Computed values

amorphous HfO2 with 6.7 OH per nm², (cyclopentadienyl)tris(dimethylamido)hafnium adsorbed on a full inhibitor layer of pivalic acid (bound by tBuCOOH + OH* → C5H9O2* + H2O; 3.3 per nm²), 1.19 nm² cell; ωB97M-V//r²SCAN+rVV10 (remark: not checked against measurements; one patch of a glass that a learned potential made); molecular adsorption energy (negative if bound): -0.77 eV
pristine ruthenium (0001) substrate, C atom (bonded to 2 N, and to 3 Ru of the surface) of intact adsorbed 1,3-dimethylimidazol-2-ylidene, areal coverage of 0.99 per square nanometer; RPBE ΔSCF on r²SCAN+rVV10 geometries (remark: not checked against measurements); core-level C 1s binding-energy shift (relative to C bonded to 2 N in gaseous IMe, after adding the adsorbate-free surface's work function): 0.17 eV
H-covered GaP(001)-2×2, neutral C atom on P's site, one H on each dimer, 1.18 nm² cell; r²SCAN+rVV10 (remark: this method missed its lab check); segregation energy from the ninth atomic layer to the top atomic layer (a covered site) (negative if favourable): -0.61 eV; segregation energy from the ninth atomic layer to the top atomic layer (a threefold site next to one anion) (negative if favourable): -0.10 eV; segregation energy from the ninth atomic layer to the third atomic layer (negative if favourable): -0.34 eV; segregation energy from the ninth atomic layer to the fifth atomic layer (negative if favourable): -0.01 eV; segregation energy from the ninth atomic layer to the seventh atomic layer (negative if favourable): -0.09 eV
gas-phase dissociation GaMeF2 → GaF2 + CH3; CCSD(T)//ωB97X-D3(BJ) (remark: not checked against measurements); bond strength (BDE, 0 K): 3.37 eV
wurtzite gallium nitride, point defect Mo_i; HSE06 hybrid DFT (remark: a lower state may be missing; a further charge may be stable; this method missed its lab check); highest stable defect charge state: 4 e; lowest stable charge state: 0.00 e
cubic Y2O3 (space group Ia-3), Al on Y's site next to a vacancy of Y, charge -3, C1 symmetry, local vibrational mode: the 2nd highest of 2 found about its light atoms, mostly of atoms other than the defect's Al; RPBE at r²SCAN's lattice (remark: its lab check passed, but had no case like this); harmonic frequency: 675 cm-1
gaseous MoCpH, name: (cyclopentadienyl)hydridomolybdenum; PBE0-D3(BJ)//ωB97X-D3(BJ) (remark: not checked against measurements); anion VDE: 1.10 eV
monoclinic gallium oxide, point defect Mg_Ga, charge +1, spin 1, on the Ga site with 6 O at a mean 2.00 Å, about C1 symmetry, nucleus: O with 2 Ga at 1.92 to 2.09 Å and 1 Mg at 2.15 Å, with the most spin; DD-PBE0 on HSE06 geometries; ¹⁷O A_iso: -26.6 MHz; ¹⁷O dipolar hyperfine coupling T (A∥ = a_iso + 2T): -65.6 MHz; C_Q(¹⁷O): -14.5 MHz; atomic spin population (Voronoi partitioning): 0.894 electrons
V_Ga decorated with H near the a-Al2O3/a-InGaZnO4 interface, a-InGaZnO4 side of interface 1, d = 2.2 Å; r2SCAN meta-GGA (remark: one site in one model; an unsure charge correction; the passivant doesn't stay bonded at the defect; includes a wider rearrangement of the stack; its depth differs with its charge; not checked against measurements); energy to release H to an interstitial site 4.7 Å into amorphous InGaZnO4, Fermi level at the CBM of amorphous InGaZnO4: 0.57 eV
breaking of the Si–O bond in the SiO2 model compound Si(OSiH3)3-OH by HF combined with H3PO4 under aqueous conditions, explicit solvation by 3 extra waters, 1 molar etchant in preassociated form, associative channel; ωB97M-V/C-PCM//B3LYP-D4 (remark: this method missed its lab check); ΔG_PC relative to isolated reactants (T = 25 °C): 22.7 kJ/mol
RuAl (space group Pm-3m), Ni on Al's site at the antiphase boundary on (112), with a shift of 1/2[11-1], after sliding sideways from the ideal structure; r2SCAN meta-GGA (remark: not checked against measurements); ΔE_seg (site adjacent to the fault plane, nearest position, negative = segregation favored): -0.752 eV
B solute atom in the Σ7 (321)/[-111] symmetric tilt GB in face-centred cubic Rh, 1 solute atom per 0.81 nm²; RPBE (remark: the same calculation in r2SCAN missed its lab check); segregation energy from interstitial solution in bulk rhodium to the energetically most favourable site (negative if bound): -0.93 eV
H-transfer step from adsorbed CH3OH to the W(110) surface, CH3OH* → CH2OH* + H*; harmonic transition-state theory on r²SCAN+rVV10//rev-vdW-DF2 (remark: the same calculation in rev-vdW-DF2 missed its lab check on barriers); log₁₀ of the forward rate constant k_f (s⁻¹) at 200 °C: 5.8; log₁₀ of the forward rate constant k_f (s⁻¹) at 300 °C: 6.9; log₁₀ of the forward rate constant k_f (s⁻¹) at 400 °C: 7.6; log10(k_rev/s⁻¹) at 300 °C, per site at unit coverages: -0.4; log10 of the reactive sticking coefficient at 300 °C: -0.6
Ni2SnP (space group Pnma), r2SCAN structure, axes b < c < a; HSE06 + Boltzmann transport with a constant mean free path (remark: not checked against measurements); transverse orbital magnetoresistance Δρ/ρ at Bλ = 100 T nm (averaged over three axes): 2.8 %; transverse orbital magnetoresistance Δρ/ρ at Bλ = 1000 T nm (averaged over three axes): 44 %; relative resistivity change from orbital motion in a longitudinal magnetic field, averaged over three axes at Bℓ = 100 T nm: 1.2 %; relative resistivity change from orbital motion in a longitudinal magnetic field, averaged over three axes at Bℓ = 1000 T nm: 15 %
aqueous conversion of [Cu(HO2)(OH)(H2O)3] (square pyramidal, doublet, ligand bound by 1 O, protonated at O) to [Cu(O2)(H2O)] (linear, doublet, ligand bound by 1 O), balanced by liquid water; ligand, in any protonation state: peroxide; PBE0-D3(BJ)/SMD//B3LYP-D4 with no outer waters (remark: not checked against measurements); standard Gibbs energy change at 25 °C: -1.9 kJ/mol
β-Si3N4(0001) terminated with 6.0 NH2/nm² and 6.0 NH/nm², etch step (*N)SiF3 + NH3(g) → *NH + SiF3(NH2)(g) (NH3 breaking the last Si-N back bond; once the site has reacted with 2 HF), 1.50 nm² supercell; r²SCAN+rVV10 (remark: not checked against measurements; the by-product is still bonded); reaction energy to the adsorbed products, referenced to the separated reactants, excluding desorption: -0.26 eV; energy change on desorption of the gaseous product: 0.46 eV
complexation of aqueous [TaO(OH)3(H2O)2] by C3H7NO2 to form [Ta(C3H7NO2)(OH)5] with loss of H2O, ligand, in any protonation state: β-alaninate; LC-ωPBE-D3(BJ)/SMD//B3LYP-D4 with no outer waters (remark: not checked against measurements, and ωB97M-V/SMD's mean absolute error on binding constants is 8.1 log units); log K_eq at 25 °C: 5.1
aqueous-phase HF2⁻ attack cleaving the Zr–N linkage of the Zr(OH)3-NH2 cluster representing an oxidized zirconium nitride surface, 3 additional explicit waters, etchant concentration 1 mol/L, via initial coordination of the entering group to the metal; ωB97M-V/C-PCM//B3LYP-D4 (remark: this method missed its lab check; the change with temperature is unreliable; the metal has fewer neighbors than in many solids, so may react far more easily than its film; the metal may hold too few waters; ωB97M-V's barriers on metals are below measured ones); decadic logarithm of the Eyring–Polanyi rate per bond in s⁻¹ at 80 °C with etchant at 1 mol dm⁻³: 4.5
the product complex of the gas-phase ligand exchange RuCl4 + AlH3 → RuHCl3 + AlH2Cl, singlet; PBE0-D3(BJ)//ωB97X-D3(BJ) (remark: not checked against measurements; a ground state's spin is unsure); H_rel (298 K, separated reactants as zero): -310.5 kJ/mol
bare TiN(100) vs. a-SiO2, σ(OH) = 4.1 nm⁻², initial uptake of Mo(C6H6)2 after the inhibitor (dimethylamino)trimethylsilane (100 Pa; a layer with a one-molecule gap in each cell wherever it stays), partial pressure of the precursor: 10 Pa; transition-state theory on rev-vdW-DF2//r²SCAN+rVV10 (no better than guessing on published processes) (remark: this method missed its lab check on sticking probabilities; first steps on ideal surfaces, not a film's selectivity; one patch of a glass that a learned potential made; the slab has a lower form; this approach missed its lab check on selectivity; uptake on SiO2 is rough); log₁₀ of the uptake selectivity ratio, TiN(100) over SiO2, at 150 °C: 14.1
low-density non-crystalline InGaZnO4 (mass density 5.53 g/cm³), O atom (bonded to 1 In and 2 Ga; 1.68 Å from the defect) at interstitial H (charge +1; as a hydroxyl; nearest metals Ga at 2.4 Å, Ga at 2.5 Å, In at 2.7 Å, Ga at 2.8 Å and In at 3.5 Å); r2SCAN meta-GGA (remark: such values missed their lab check; a learned potential made the glass); nuclear quadrupole coupling constant C_Q of ¹⁷O: -3.25 MHz; η (EFG): 0.79
In-Ga-Zn oxide (amorphous, 1:1:2 metal atomic ratio), O atom (bonded to 3 In and 1 Ga; 3.90 Å from the defect) at an O vacancy holding two H (charge 0; as two H on metals; the missing O was bonded to 2 In and 2 Zn; nearest metals Zn at 1.8 Å, In at 2.2 Å, In at 2.4 Å, Zn at 3.0 Å and Ga at 3.4 Å); LAK on r²SCAN geometries (remark: such values missed their lab check; a learned potential made the glass); nuclear quadrupole coupling constant C_Q of ¹⁷O: 3.03 MHz
Na2In (space group C2221), r2SCAN structure, axes a < c < b; HSE06 hybrid DFT (remark: its Fermi surface is small, so slight doping could change this greatly); Sharvin conductance per unit area through the (111) plane: 0.0237 ×10¹⁵ S/m²
In-Ga-Zn oxide (amorphous, 2:3:1 metal atomic ratio), O atom (bonded to 2 Ga and 1 Zn at 1.83 to 1.98 Å), non-defective cell, melt-quench realization 2; r²SCAN with semicore states (remark: such values missed their lab check; a learned potential made the glass); nuclear quadrupole coupling constant C_Q of ¹⁷O: 5.17 MHz